Computed values

Task: estimate the r2SCAN+D3(BJ)-ATM result for neutral antisite titanium on the tin sublattice (Ti(Sn)) (site 2 of 3) in TiSn₃S₂Se₆ (space group P3m1, trigonal) (36-atom cell).
Answer: net spin moment of the cell 0.061 μB and largest spin moment on one atom 0.042 μB